RPBE//rev-vdW-DF2 run on elementary step (CH3)3CNH2* → (CH3)3CNH* + H* on CH2CHCHCH2-covered Mo(110) with 1.8 preadsorbed CH2CHCHCH2 per nm², 1.12 nm² of surface per periodic cell (remark: the layer has a lower arrangement that the search missed) finished: ETS − EIS, with the adsorbed reactant as initial state = 0.81 eV, transition-state energy relative to that on the clean surface, both referenced to the gas phase = 0.28 eV
optB88-vdW//rev-vdW-DF2 run on surface reaction AlCl3* → AlCl2* + Cl* on the (110) face of NiAl with mixed Al–Ni termination and 2.4 preadsorbed OCH(CH3)CH2N(CH3)2 per nm², 1.64 nm² cell, dmap: 1-dimethylamino-2-propoxide (remark: the same calculation in rev-vdW-DF2 missed its lab check on clean surfaces' barriers; the layer has a lower arrangement that the search missed; the saddle has no imaginary mode on a rigid slab; the layer rearranges into a higher form than its reference, and a lower one may exist) finished: ETS − EIS, with the adsorbed reactant as initial state = 0.08 eV
RPBE//rev-vdW-DF2 run on IrO(CH2CHCH2)* → Ir(CH2CHCH2)* + O* on Ir(100) finished: ETS − EIS, with the adsorbed reactant as initial state = 0.61 eV
r²SCAN+rVV10//rev-vdW-DF2 run on N2O(a) → NO(a) + N(a) on the Rh(111) surface with a preadsorbed oxygen density of 9.9 atoms/nm², 1.01 nm² of surface per periodic cell (remark: the same calculation in rev-vdW-DF2 missed its lab check on clean surfaces' barriers; the barrier may be far too high, as the path may not begin at the reactant's lowest pose; the layer rearranges into a higher form than its reference, and a lower one may exist; the search may have missed a lower arrangement of the layer; the saddle is mainly another motion than the bond's breaking; the slab's lower magnetic state isn't used) finished: ETS − EIS, with the adsorbed reactant as initial state = 1.54 eV, apparent activation barrier, referenced to the gas-phase reactant = 1.24 eV